When K2S3 (potassium trisulfide) (#36) ((001) plane strained biaxially by -3%) is calculated with DFT (PBEsol) (remark: without LO-TO splitting), the highest phonon wavenumber at q = 0 (without LO–TO splitting) is 452 1/cm.

When ordered Ta0.2Nb0.8C (#12) (uniaxial [010] strain of -1.5%) is calculated with DFT (PBEsol), the electronic density of states near the Fermi level (within about 0.2 eV) is 0.345 states/eV per atom, the total energy per atom referenced to zero strain is 3.694 meV per atom and the applied uniaxial stress (σ > 0 for tension) is -7.316 GPa.